1. ZnIn2TeS3 [Pm], orbitals: In S Te Zn: r2SCAN+rVV10 relative Te-p weight at the valence band edge of the isolated layer 91 %, relative Zn-s weight at the valence band edge of the isolated layer 0.00 %, contribution of zinc d orbitals to the top of the valence band of an isolated single layer 2 %, In s contribution to the monolayer conduction band minimum 45 %, proportion of indium p states at the bottom of the conduction band of a free-standing single layer 3 %, S s contribution to the monolayer conduction band minimum 17 %